DFT results

crystal, symmetry, theory, result, expt.
B19 CdAu, "Pmma, no. 51", r2SCAN, density 13.68 g/cm³; mean distance to the nearest neighbour 2.918 Å; lattice constant a 4.802 Å; lattice constant b 3.134 Å; lattice constant c 4.992 Å; mean distance from the Cd site to its 12 nearest neighbours 2.996 Å, "a = 4.76 Å (β', oP4, on the paper's own axes); CdAu (trigonal, P31m): density = 14.02 g/cm³ (298 K, X-ray density, X-ray diffraction)"
W-Co compound WCo2, "Immm, no. 71", PBEsol, volume 11.8 Å³/atom, -
Hf2TiSe3Te3, "P3m1, no. 156", rVV10, lowest optical phonon at the zone centre (negative if imaginary) 18.06 cm⁻¹, -
Cd3PbSe4, Pm-3m, PBEsol, transverse speed of sound in a polycrystal 1.953 km/s; elastic Debye temperature 226.0 K, -